orthorhombic Na₂SnBr₄ (sodium tin bromide) [No. 65] by MACE-MPA-0 (machine-learned potential) → lowest optical phonon at the zone centre (negative if imaginary) 23.54 cm⁻¹